When interstitial O in amorphous In-Ga-Zn oxide (In:Ga:Zn = 4:2:3) (charge 0, as a peroxide ion, with O bonded to In at 2.14 Å, In at 2.25 Å, In at 2.34 Å, and O bonded to In at 2.15 Å) is calculated with DFT (r2SCAN) (remark: a learned potential made the glass), the internuclear separation of the bonded O–O pair is 1.478 angstrom, the highest harmonic LVM wavenumber of the defect in a rigid host is 881 cm⁻¹ and the ⟨q$_{Bader}$⟩ of those O atoms is -0.71 e.
When oxygen interstitial (O_i) in a-In-Ga-Zn-O with In:Ga:Zn = 1:3:2 (charge 0, as a peroxide ion, with O bonded to Ga at 1.88 Å, Zn at 2.05 Å, and O bonded to Zn at 2.13 Å, In at 2.21 Å) is calculated with DFT (r2SCAN) (remark: a learned potential made the glass), the internuclear separation of the bonded O–O pair is 1.474 angstrom, the highest harmonic LVM wavenumber of the defect in a rigid host is 895 cm⁻¹ and the ⟨q$_{Bader}$⟩ of those O atoms is -0.70 e.
We ran DFT (r2SCAN) on interstitial O in amorphous Ga-Zn-O with an Ga/Zn atomic ratio of 5/1 (charge 0, as a peroxide ion, with O bonded to Ga at 1.92 Å, Ga at 2.02 Å, and O bonded to Zn at 1.99 Å, Ga at 2.05 Å) (remark: a learned potential made the glass) and found that its internuclear separation of the bonded O–O pair is 1.469 angstrom, its highest harmonic LVM wavenumber of the defect in a rigid host is 912 cm⁻¹ and its ⟨q$_{Bader}$⟩ of those O atoms is -0.72 e.